{"formula": "amorphous Si3N4 film surface with NH2 and NH site densities of 4.3 and 4.3 nm⁻², respectively", "case": "reaction N-H* + MoO2Cl2 → N-MoO2Cl* + HCl at a full inhibitor layer of hexafluoroacetylacetone (enol) (bound by Hhfac + NH2* → C5HO2F6* + NH3; 1.7 per nm²), slab cell with a surface area of 1.16 nm²", "xc": "r2SCAN+rVV10", "remark": "one patch of a glass that a learned potential made; the slab has a lower form", "d_TS(Mo–N), reacting atoms [angstrom]": 2.02, "d_TS(N–H), reacting atoms [angstrom]": 1.55, "d_TS(Mo–Cl), reacting atoms [angstrom]": 3.11, "d_TS(H–Cl), reacting atoms [angstrom]": 1.41}
{"formula": "pristine W(110)", "case": "reaction Mo(NtBu)2(NMe2)2 → Mo(NtBu)(NMe2)2* + NtBu* (Mo(NtBu)2(NMe2)2 = bis(tert-butylimido)bis(dimethylamido)molybdenum) at a full inhibitor layer of trimethoxy(propyl)silane (bound by Si(nPr)(OMe)3 → SiC5H13O2* + CH2O* + ½ H2; 2.0 per nm²), less one molecule per cell,, slab cell with a surface area of 1.48 nm²", "xc": "r2SCAN+rVV10", "remark": "the reference layer relaxed to a lower form", "d_TS(Mo–N), reacting atoms [angstrom]": 2.54, "d_TS(Mo–W), reacting atoms [angstrom]": 2.76, "d_TS(N–W), reacting atoms [angstrom]": 2.14}
{"formula": "bare Mo(110)", "case": "reaction [C6H6N]* + Mo(NtBu)2(NMe2)2 → NMe2* + [C6H6N]Mo(NtBu)2(NMe2)* (Mo(NtBu)2(NMe2)2 = bis(tert-butylimido)bis(dimethylamido)molybdenum) at a full inhibitor layer of aniline (bound by aniline → C6H6N* + ½ H2; 2.6 per nm²), less one molecule per cell,, 1.54 nm² cell", "xc": "r2SCAN+rVV10", "remark": "an unconfirmed saddle", "shortest of the 4 reacting Mo–N distances at the transition state [angstrom]": 2.15, "reacting Mo-N distance at the transition state, longest of 4 [angstrom]": 3.07}